Computed values

Task: estimate the r²SCAN result for CaAuGa2Al [Imm2, orthorhombic].
Answer: NN Au–Ga separation 2.55 Å, NN Au–Al separation 2.59 Å, distance between nearest gallium atoms 2.59 Å and NN Ca–Ga separation 3.18 Å

Q: What does r²SCAN give for CaYMg2 [Fm-3m, cubic]?
A: The NN Ca–Mg separation is 3.36 Å and the NN Y–Mg separation is 3.36 Å.

Q: What does r2SCAN+rVV10 give for W3MoSe4S4 [P3m1, trigonal]?
A: The NN Mo–S separation is 2.42 Å, the NN W–S separation is 2.42 Å and the NN W–Se separation is 2.52 Å.

Task: estimate the r²SCAN result for CaLa2PdO6 [P2_1/c, monoclinic].
Answer: NN Pd–O separation 2.01 Å, NN Ca–O separation 2.26 Å and NN La–O separation 2.40 Å

Task: estimate the r²SCAN result for MgNi8 [I4/mmm, tetragonal].
Answer: distance between nearest nickel atoms 2.41 Å and NN Mg–Ni separation 2.54 Å

Q: What does r2SCAN+rVV10 give for C4H6CuO5 [Pmn2_1, orthorhombic]?
A: The NN H–O separation is 0.97 Å, the NN H–C separation is 1.09 Å, the NN C–O separation is 1.26 Å and the NN Cu–O separation is 1.94 Å.

Task: estimate the r²SCAN result for V2CrMn5B2 [P4/mbm, tetragonal].
Answer: NN Mn–B separation 2.11 Å, NN V–B separation 2.43 Å and NN Cr–Mn separation 2.45 Å

Q: What does r²SCAN give for Nb6VW [Amm2, orthorhombic]?
A: The NN Nb–W separation is 2.79 Å, the NN Nb–V separation is 2.80 Å and the distance between nearest niobium atoms is 2.81 Å.

Task: estimate the r2SCAN+rVV10 result for Tl3Bi3US8 [R-3m, rhombohedral].
Answer: NN U–S separation 2.73 Å, NN Bi–S separation 2.83 Å and NN Tl–S separation 3.17 Å

Task: estimate the r²SCAN result for Mg3RhSn [Cmcm].
Answer: NN Rh–Sn separation 2.62 Å and NN Mg–Rh separation 2.71 Å

Task: estimate the r²SCAN result for Ba2Pd3ZnGa4 [P-4m2].
Answer: NN Pd–Ga separation 2.59 Å, NN Zn–Ga separation 2.59 Å and NN Ba–Pd separation 3.45 Å

Task: estimate the r2SCAN+rVV10 result for SiCl4 [P2_1/c, monoclinic].
Answer: NN Si–Cl separation 2.02 Å

Task: estimate the r²SCAN result for ScTaNbO6 [P4_2nm, tetragonal].
Answer: NN Ta–O separation 1.96 Å, NN Nb–O separation 2.01 Å and NN Sc–O separation 2.07 Å

Q: What does r²SCAN give for Ba2Ir2Ga2B [C2/m, monoclinic]?
A: The NN Ir–B separation is 1.93 Å, the NN Ir–Ga separation is 2.47 Å and the NN Ba–B separation is 3.10 Å.

Task: estimate the r²SCAN result for Na4GaCl5 [C2/m].
Answer: NN Na–Cl separation 2.79 Å and NN Ga–Cl separation 2.95 Å

Task: estimate the r²SCAN result for La2TmInO6 [P2_1/c, monoclinic].
Answer: NN In–O separation 2.17 Å, NN Tm–O separation 2.19 Å and NN La–O separation 2.37 Å